DFT results

ordered Hf$_{0.5}$Zr$_{0.5}$VO$_4$ [No. 89] / PBE / theoretical band gap: 0.00 eV